Computed values

[MACE-MPA-0 (machine-learned potential)] Sc₄O [Pm3̄m], neutral Va_Sc (14-fold site), 35-atom supercell, O-rich conditions: formation energy E_f = 0.36 eV
[TM] Ni₄MnCe [F4̄3m], Y_Ce, 1 of 4 replaced: near-Fermi-level density of states (DOS, window half-width ≈ 0.4 eV) = 0.889 states/eV per atom, spin polarization around the Fermi energy = -36.97 %, total spin magnetic moment of the cell = 20.02 μ_B, largest local magnetic moment (spin contribution) = 3.835 μ_B
[optPBE-vdW] CuRb₄Si₂O₇ [P1̄]: largest local magnetic moment (spin contribution) = 0.527 μ_B
[r2SCAN] Sn₂ZnMgAs₄ [I4̄], Ga_Mg, 1 of 5 replaced: length of lattice vector a = 5.957 Å, lattice parameter c = 11.93 Å, average nearest-neighbor distance at the 4-coordinate dopant site = 2.498 Å, per-atom volume change ΔV/V0 = -0.015 %
[r2SCAN] TiHfSSe₃, Ga_Ti in a sheet, 1 of 6 replaced: substitution energy = 3.17 eV
[PBEsol+DMFT] NiCsI₃ [P6₃/mmc], (101̄0) face, t_film = 13.7 Å (remark: not the ground state): largest persistent d-electron local moment in the paramagnet = 1.885 μ_B, largest instantaneous d-electron local moment = 1.918 μ_B
[vdW-DF3-opt1] AgSr₂ [Pnma], (100) face, t_film = 8.8 Å: near-Fermi-level density of states (DOS, window half-width ≈ 0.2 eV) = 0.787 states/eV per atom
[MACE-MPA-0 (machine-learned potential)] OsCs₂Cl₄Br₂ [I4/mmm], neutral Cl_Br, relative to the pure elements, supercell of 36 atoms: formation energy E_f = -0.35 eV
[r²SCAN+D3(BJ)] ZrReSe4 [P-1], neutral Zr-on-Re antisite, 36-atom cell, from the pure elements: formation energy E_f = -3.47 eV
[r2SCAN] BiPt₆Mg [P4/mmm], neutral Bi_Pt (next to 4 Bi and 8 Pt), 32-atom host supercell: near-Fermi-level density of states (DOS, window half-width ≈ 0.4 eV) = 0.574 states/eV per atom
[PBEsol] Sn₃Pt₂MgSr₂ [Cm], (010) face, t_film = 8.8 Å: near-Fermi-level density of states (DOS, window half-width ≈ 0.2 eV) = 0.430 states/eV per atom
[r2SCAN] ZnMg₃Cd₄S₂Te₆ [Cm]: formation energy per atom = -0.81 eV/atom